Computed values

Calculations on Na3I2Br (11-20) (P-6m2) (film thickness 4.3 Å) with DFT-HSE06 yield an electron affinity of 2.19 eV.